DFT results

When an O atom (neighbours In at 2.15 Å (which has 5 O), In at 2.17 Å (6 O), In at 2.18 Å (6 O), In at 2.45 Å (6 O)) in amorphous 2:1:1 indium-gallium-zinc oxide (defect-free, melt-quenched sample 4, broadened by 1 eV, energy scale aligned to the experimental peak of ZnO) is calculated with r²SCAN with a full core hole (remark: not checked against measurements; a learned potential made the glass), the maximum cross-section σ_max of the 1st of 3 O K-edge absorption peaks is 1.08 Mb, the cross section at the 2nd of 3 maxima in the O K-edge NEXAFS is 0.86 Mb and the photoabsorption cross-section σ at the 3rd of 3 O K-edge peaks is 0.41 Mb.
When a defect pair of an interstitial F atom and a substitutional C atom in elemental silicon (charge 0, spin 1/2, about Cs symmetry, nucleus: F with 2 Si at 1.75 to 1.83 Å, part of the defect, 1.83 Å from the atom with the most spin) is calculated with HSE06 (remark: this charge is never the stable one; probably depends on the cell's size; rough, as it's sensitive to the k-mesh; in a test radical the isotropic part was over 25% off the all-electron value), the smallest-magnitude ¹⁹F HFC tensor principal component is 186 MHz, the principal fluorine-19 hyperfine coupling of intermediate magnitude is 187 MHz, the principal value of A(¹⁹F) with the largest magnitude is 206 MHz and the core spin-polarization component of the ¹⁹F isotropic HFCC is 0.66 MHz.